DFT results

melilite-type CoBa₂Si₂O₇, calculated at 600 K by r2SCAN+U => 50% thermal conductivity accumulation frequency at 100 nm grain size 48 1/cm, 90% thermal conductivity accumulation frequency at 100 nm grain size 254 1/cm
cubic Cr₃B₇O₁₃Br, calculated at 600 K by r2SCAN+U => wavenumber below which vibrational modes carry 50% of the heat current 75 1/cm, wavenumber below which vibrational modes carry 90% of the heat current 683 1/cm
β-V2O5 (P21/m) by r2SCAN with spin–orbit coupling => intrinsic charge-carrier density (n_i, 900 K) 1e+16 per cm³
Rh₂BaGe₂ (I4/mmm), n-type conduction by r2SCAN with spin–orbit coupling (remark: The undoped crystal's own electrons and holes change the coefficient by 10 μV/K or more up to 10²⁰ per cm³ at 300 K, up to 10²¹ at 600 K and up to 10²¹ at 900 K, and the second set's often at heavier doping and lower temperature too. Those values hang on the overlap, and on giving electrons and holes the same relaxation time. HSE06 gives these bands no gap) => Seebeck coefficient S at T = 900 K and doping concentration 1e+18 cm⁻³ -5 uV/K, Seebeck coefficient S at T = 900 K and doping concentration 1e+19 cm⁻³ -5 uV/K, Seebeck coefficient S at T = 900 K and doping concentration 1e+20 cm⁻³ -5 uV/K, Seebeck coefficient S at T = 900 K and doping concentration 1e+21 cm⁻³ -11 uV/K
InLa₅Te₈ (I4̄) by r2SCAN and r2SCAN+rVV10 => ε_inf 11.6, ionic dielectric constant ε_ion 12.8, refractive index 3.41, double refraction 0.090, sub-bandgap reflectance 0.299, optical polarizability 85.1 Å³ per formula unit
Y3MnO6 (Cmc21) by r2SCAN+U => square root of the per-axis mean-square displacement (MSD) of Y at 298 K 0.068 Å, square root of the per-axis mean-square displacement (MSD) of Mn at 298 K 0.073 Å, square root of the per-axis mean-square displacement (MSD) of O at 298 K 0.081 Å
Li₃VO₄·8H₂O (P1) by r2SCAN+rVV10 and r2SCAN => maximum thickness-shear electromechanical coupling coefficient k² 2.3 %, maximum clamped-film piezoelectric constant e_31,f 0.14 C m⁻², maximum harvesting FOM (e_31,f)²/(ε_0ε_r) 0.41 GPa
olivine-type lithium manganese arsenate by r2SCAN+U and HSE06 => position of the strongest infrared absorption band 758 1/cm, integrated molar absorption coefficient of the strongest IR band 556 km/mol, infrared intensity sum 3570 km/mol, maximum polar LO phonon wavenumber 901 1/cm
EuB4O7 (Pmn21) by r²SCAN => energy above the convex hull 0.0 meV per atom, cohesive energy 6.69 eV/atom, mass density 5.07 g/cc
Sr₃Te₂S (P3̄m1) by r2SCAN+rVV10 => maximum phonon wavenumber 241 1/cm, highest LO phonon frequency at Γ 241 1/cm, mean vibrational frequency 117 1/cm, Θ_D from the first moment of the phonon DOS 224 K, largest phonon band gap 0 1/cm, zero-point vibrational energy (ZPVE) 21.7 meV per atom
ZnCdSi₂As₄ (I4̄) by r²SCAN => vibrational free energy at 50 K 37 meV per atom, vibrational free energy at 100 K 34 meV per atom, vibrational free energy at 200 K 16 meV per atom, vibrational free energy at 298 K -12 meV per atom, vibrational free energy at 600 K -138 meV per atom, vibrational free energy at 1000 K -365 meV per atom
Zr₂NiNaF₁₁ (C2/m) by r2SCAN+U => energy above the convex hull 8 meV per atom, mass density 3.72 g/cc
filled skutterudite Ru₄PrSb₁₂, Pr 3d, reference: fcc praseodymium, in space group 225 by r²SCAN => core-level shift 1.55 eV, initial-state term of the binding energy shift ΔE_B 1.26 eV, final-state relaxation component of ΔBE 0.29 eV
orthorhombic distrontium germanide by r²SCAN => mean force-constant self-term for Sr 56 N/m, mean force-constant self-term for Ge 59 N/m
Ba4HfTi3O12 (I4mm) by r²SCAN (remark: has imaginary modes; without LO-TO splitting) => highest-frequency Γ mode without LO–TO splitting 775 1/cm
orthorhombic lanthanum rhodium oxide, holes in the valence band by r2SCAN with spin–orbit coupling (remark: The undoped crystal's own electrons and holes change the coefficient by 10 μV/K or more up to 10¹⁸ per cm³ at 600 K and up to 10¹⁹ at 900 K, and the second set's often at heavier doping and lower temperature too. Those values, of which some even have their sign reversed, hang on the gap, and on giving electrons and holes the same relaxation time. r2SCAN usually makes a gap too narrow. HSE06 gives these bands a gap of 2.12 eV) => maximum PF/τ at 300 K 7.4 ×10¹⁰ W/(m K² s), maximum PF/τ at 600 K 21 ×10¹⁰ W/(m K² s), maximum PF/τ at 900 K 30 ×10¹⁰ W/(m K² s)
SrZrO3 (Cmcm), electrons by HSE06 with spin–orbit coupling => Seebeck coefficient S at T = 900 K and doping concentration 1e+18 cm⁻³ -649 uV/K, Seebeck coefficient S at T = 900 K and doping concentration 1e+19 cm⁻³ -452 uV/K, Seebeck coefficient S at T = 900 K and doping concentration 1e+20 cm⁻³ -264 uV/K, Seebeck coefficient S at T = 900 K and doping concentration 1e+21 cm⁻³ -127 uV/K
Cu3(TeO3)2Br2 (C2/m) by r2SCAN+rVV10 => first moment of the normalized copper partial phonon density of states 197 1/cm, first moment of the normalized tellurium partial phonon density of states 176 1/cm, first moment of the normalized bromine partial phonon density of states 87 1/cm, first moment of the normalized oxygen partial phonon density of states 448 1/cm
Sr6CuRu2O12 (C2/m) by r²SCAN => root-mean-square displacement of strontium atoms along a at 298 K 0.091 Å, root-mean-square displacement of strontium atoms along b at 298 K 0.092 Å, Sr c-axis RMS displacement at 298 K 0.072 Å, root-mean-square displacement of copper atoms along a at 298 K 0.067 Å, root-mean-square displacement of copper atoms along b at 298 K 0.070 Å, Cu c-axis RMS displacement at 298 K 0.068 Å
AlTe (aluminium monotelluride) (P6₃/mmc), calculated at 600 K by r2SCAN+rVV10 => median group velocity of heat-carrying phonons along the direction of lowest thermal conductivity 0.88 km/s, median phonon lifetime (heat-carrying modes, minimum-κ direction) 30 ps
ZnBeSi₂P₄ (I4̄) by r²SCAN => elastic constant C11 160 GPa, elastic constant C12 61.5 GPa, elastic constant C13 65.7 GPa, elastic constant C33 164 GPa, elastic constant C44 84.3 GPa, elastic constant C66 82.2 GPa
RhTe₆Br₃ (R3̄c) by HSE => ε_inf 9.41, refractive index 3.07, double refraction 0.738, sub-bandgap reflectance 0.258, optical polarizability 54.3 Å³ per formula unit
Sr₆ScAlB₆O₁₈ (R3̄) by r²SCAN => formation energy per atom -3.14 eV/atom
Ge₂VO₆ (C2/c) by r2SCAN+U and HSE06 => static dielectric constant κ 14.9
MoP₂O₈ (P2₁2₁2) by r2SCAN and r2SCAN+rVV10 => static dielectric constant κ 6.4
tetragonal rutile vanadium(IV) oxide by r2SCAN+U => mean force-constant self-term for V 307 N/m, mean force-constant self-term for O 205 N/m
Sn₂OF₅ (C2/m) by r²SCAN => dω_max/dP 9.4 cm-1/GPa, −d ln ω_max/d ln V 0.70, minimum of −∂ln ω_i/∂ln V over modes with ω_i ≥ 50 cm-1 -1.4, B_0 55 GPa
Au₂BaSiSe₃S (P1) by r2SCAN and r2SCAN+rVV10 (remark: signs depend on the cell's orientation) => linear electrooptic coefficient r21 (electronic only) -1.13 pm/V, linear electrooptic coefficient r31 (electronic only) 1.06 pm/V, linear electrooptic coefficient r62 (electronic only) -0.98 pm/V, linear electrooptic coefficient r53 (electronic only) 0.87 pm/V, linear electrooptic coefficient r12 (electronic only) -0.28 pm/V, linear electrooptic coefficient r22 (electronic only) 0.13 pm/V
ZrSiTe (zirconium silicon telluride) (P4/nmm) by r2SCAN+rVV10 => average linear thermal expansivity at T = 300 K 12.9 ppm/°C, α_L (full QHA, 300 K) 14.3 ppm/°C, electronic contribution to the CTE 0.3 ppm/°C, thermodynamic Gruneisen parameter (300 K) 0.80, thermal pressure coefficient at 300 K 1.4 MPa/K, volumetric expansion from zero-point vibrations relative to the static lattice 0.46 % of volume
Cu2BeGeS4 (I-42m) by r²SCAN => Kurtz–Perry effective second-harmonic generation coefficient d_KP 15.3 pm/V, maximum SHG coefficient d for parallel pump and harmonic polarizations 20.9 pm/V, Miller δ 0.048 pm/V
1T-platinum(IV) selenide (P3̄m1), Se 3d5/2 by HSE => E_B referred to the Fermi level 54.05 eV
Bi₂Mg₂Sr (P3̄m1) by r2SCAN+rVV10 => mean force-constant self-term for Sr 53 N/m, mean force-constant self-term for Mg 62 N/m, mean force-constant self-term for Bi 87 N/m